Within ωB97M-V/SMD//B3LYP-D4, H₃PO₄-assisted hydrolysis of the Si–H bond of the silicon cluster model Si(SiH₃)₂F-H in aqueous solution (associative pathway, 3 additional explicit waters, etchant concentration 1 mol/L) (remark: this method missed its lab check; the change with temperature is unreliable) is found to have a ΔG‡ at 80 °C (maximum rise in G from the reactants or any prior minimum) of 97.3 kJ mol⁻¹, a log10 of the reaction rate per bond in 1/s from the Eyring equation at 80 °C with 1 M etchant of -1.5, a ΔG‡ at 160 °C (maximum rise in G from the reactants or any prior minimum) of 113.2 kJ mol⁻¹ and a log10 of the reaction rate per bond in 1/s from the Eyring equation at 160 °C with 1 M etchant of -0.7.

Within ωB97M-V/SMD//B3LYP-D4, Si–O bond cleavage in Si(OH)₂F-OSiH₃ (a cluster model of SiO₂) by HF₂⁻ in aqueous solution (etchant at 1 mol/L, no additional explicit waters, associative path) (remark: this method missed its lab check; the change with temperature is unreliable; with so few waters the barrier may be far off) is found to have a ΔG‡ at 80 °C (maximum rise in G from the reactants or any prior minimum) of 35.2 kJ mol⁻¹ and a log10 of the reaction rate per bond in 1/s from the Eyring equation at 80 °C with 1 M etchant of 7.7.

Within ωB97M-V/SMD//B3LYP-D4, aq. Br₂ oxidation of In(OH)₂(H₂O)-AsH₂ (In-As bond, InAs cluster model) (reactants plus 3 explicit H2O, etchant conc. 1 M, multistep oxidative route) (remark: this method missed its lab check; the change with temperature is unreliable; rough, as its top isn't a saddle; the metal has fewer neighbors than in many solids, so may react far more easily than its film; the metal may hold too few waters; ωB97M-V's barriers on metals are below measured ones) is found to have a ΔG‡ at 80 °C (maximum rise in G from the reactants or any prior minimum) of 16.7 kJ mol⁻¹ and a log10 of the reaction rate per bond in 1/s from the Eyring equation at 80 °C with 1 M etchant of 10.4.

Within ωB97M-V/SMD//B3LYP-D4, Zr-N scission by HCl at an oxidized Zr nitride surface (aqueous, cluster model Zr(OH)₃-NH₂) (reactants plus 3 explicit H2O, preformed etchant complex conc. 1 M, incoming group attaches to the metal first) (remark: this method missed its lab check; the change with temperature is unreliable; the metal has fewer neighbors than in many solids, so may react far more easily than its film; the metal may hold too few waters; ωB97M-V's barriers on metals are below measured ones) is found to have a ΔG‡ at 80 °C (maximum rise in G from the reactants or any prior minimum) of 51.6 kJ mol⁻¹ and a decadic logarithm of the Eyring–Polanyi rate per bond in s⁻¹ at 80 °C with the pre-formed etchant complex at 1 mol dm⁻³ of 5.2.